Simulation summary

compound & space group & method & density [g/cm³] & energy above competing phases [meV/atom] & cohesive energy [eV/atom] \\
\hline
cubic Eu1 O4 Y2 & Fd-3m, cubic & r2SCAN & 5.67 & 25 & 6.72 \\